First-principles data

Within HISS+SOC, orthorhombic SnCd2ZnO4 (tin cadmium zinc oxide) in Imma is found to have a theoretical smallest direct gap of 1.714 eV. Within DD-RSH-CAM+SOC, monoclinic Sc2O3 (scandium oxide) in C2/m is found to have a theoretical smallest direct gap of 7.350 eV. As measured, Sc2O3 (cubic, Ia-3) has a band gap of 6.0 eV.